Calculated properties

crystal	system	theory	remark	result
hydroxylated monoclinic HfO$_2$($\bar{1}$11) slab carrying 2.3 bridging and 2.3 terminal OH groups per square nanometer	band of the bend of OH bonded to two Hf (the 2nd highest in wavenumber of 4 such; one mode per cell) at the reacting site after the step O-H* + O-Hf(OH)3* → (O)2Hf(OH)2* + H2O (earlier: HfCl4 binds at O-H and loses Cl as HCl, then H2O replaces the grafted group's Cl with OH, releasing HCl (three times)), supercell cross-section 1.3 nm²	r²SCAN+rVV10	such values missed their lab check in r2SCAN+rVV10; the product may have lower forms	harmonic vibrational wavenumber ν̃ 928 cm^-1; ω$_{harm}$ (D in place of H) 672 cm^-1
gaseous SiCl2(SH)	name: dichloro(sulfanyl)silicon	G0W0@ωB97X-D3(BJ)//ωB97X-D3(BJ)	not checked against measurements	IE of occupied level 7, numbered from the top with degenerate levels merged 13.4 eV; IE of occupied level 8, numbered from the top with degenerate levels merged 13.7 eV; IE of occupied level 9, numbered from the top with degenerate levels merged 14.3 eV; IE of occupied level 10, numbered from the top with degenerate levels merged 15.1 eV; IE of occupied level 11, numbered from the top with degenerate levels merged 17.1 eV; IE of occupied level 12, numbered from the top with degenerate levels merged 17.5 eV
Sn on Si's site near the interface of SiO2 on Si0.75Ge0.25(001) strained to Si	1.1 Å into the amorphous SiO2 from interface 1, at a site bonded to 4 O, Fermi level at the VBM of Si0.75Ge0.25, against grey Sn and Si	r2SCAN	one site in one model; not checked against measurements	E$_f$ (q = 0) 4.11 eV; E$_f$ (q = -1) 5.61 eV; E$_f$ (q = -2) 5.95 eV
amorphous In-Ga oxide (In:Ga = 1:2)	Ga atom (bonded to 4 O; 3.10 Å from the defect) at interstitial H (charge -1; as a hydroxyl; nearest metals Ga at 2.4 Å, Ga at 2.6 Å, In at 2.6 Å, Ga at 2.7 Å and In at 3.0 Å)	HSE06 on r²SCAN geometries	such values missed their lab check; a learned potential made the glass; metals trap two of the electrons, and in HSE06 such forms are almost never as stable as charge +1	⁷¹Ga quadrupole coupling C_Q (eQV_zz/h) 15.8 MHz
intergranular diffusion of Zr along the Σ5 (310)[001] symmetrical tilt boundary in fcc Cu	-	RPBE	the same calculation in r2SCAN missed its lab check	solute segregation energy from the preferred site in bulk copper (negative for binding) -1.40 eV
corundum (Al$_2$O$_3$)	Ga-for-Al substitution complexed with an Y-for-Al substitution, charge +1, spin 1/2, about C1 symmetry, nucleus: Ga with 5 O at 1.84 to 2.10 Å, part of the defect, 2.44 Å from the atom with the most spin	DD-PBE0 on HSE06 geometries	-	C$_Q$(⁶⁹Ga) 26.6 MHz; integrated spin magnetization in the atom's Voronoi volume -0.003 electrons
B2H6 adsorbed on fluorinated bixbyite Y2O3(111), with 3.1 bridging F per nm²	coverage 0.52 per nm², intact	RPBE-D3//r²SCAN+rVV10	not checked against measurements; at best metastable, as a reacted form is lower in r2SCAN+rVV10	adsorption energy E$_{ads}$ (negative = exothermic) -0.50 eV
α-AlF3(01-12) at its sixfold site	ligand transfer F* + SiBr4 → Br* + SiFBr3, which hands Br to a top Al atom (originally bonded to 6 F), 1.92 nm² cell	rev-vdW-DF2//r²SCAN+rVV10	not checked against measurements	energy of the most strongly bound state found relative to the separated reactants -1.07 eV; reaction energy from the most strongly bound state found to the separated products 0.97 eV